We ran r²SCAN on a Zn atom (bonded to 4 O; 3.83 Å from the defect) at interstitial H (charge -1; as a hydroxyl; nearest metals Zn at 2.4 Å, Zn at 2.5 Å, Zn at 2.6 Å, In at 3.1 Å and Ga at 3.3 Å) in low-density amorphous InGaZnO₄ (5.24 g/cm³) (remark: such values missed their lab check; a learned potential made the glass; metals trap two of the electrons, and in HSE06 such forms are almost never as stable as charge +1; includes a lasting rearrangement of the glass; the sign means little, as η is near 1) and found that its ⁶⁷Zn quadrupolar coupling constant C_Q is 29.4 MHz and its asymmetry parameter η of the electric field gradient tensor is 0.95.